Computed values

VOs [Pm-3m] by r2SCAN -> mass per unit volume 14.70 g/cc, energy of cohesion 6.72 eV/atom, total DOS at the Fermi energy 0.77 per eV per atom
monoclinic NaSbTeSe [No. 8] by HSE06+D3 -> volume per atom 27.5 A^3/atom
rhombohedral HgPd₃Sr₂ [No. 166] by r2SCAN -> volume per atom 21.6 A^3/atom
Ba2CuCrO6 [P2] by r2SCAN+U -> mass per unit volume 5.12 g/cc, formation energy ΔE_cp relative to the most competing phases 157 meV per atom
orthorhombic InMg₂CuSe₄ [No. 31] by HSE06 -> computed E_g (direct) 1.89 eV
trigonal Bi₂Mg₂Ca [No. 164] by HSE06 -> computed E_g (direct) 1.09 eV
BaU2O7 [I41/amd] by PET-OMat, Reuss's bound at 300 K (on a structure that the potential relaxed and DFT didn't) -> K_R (300 K, MLIP) 62 GPa
orthorhombic OsLiK₂O₆ [No. 42] by r2SCAN -> computed E_g (direct) 1.27 eV
Cs6Pd2Pt [P-6] by PBE -> mass per unit volume 4.99 g/cc, energy of cohesion 1.88 eV/atom
hexagonal KRbGeF₆ [No. 186] by HSEsol -> magnetic moment 0.00 Bohr magnetons per atom
cubic Ir₈Mg₅Tm₃ [No. 221] by r2SCAN -> volume per atom 16.3 A^3/atom
orthorhombic UO₂Cl [No. 63] by PBEsol -> mass per unit volume 6.37 g/cc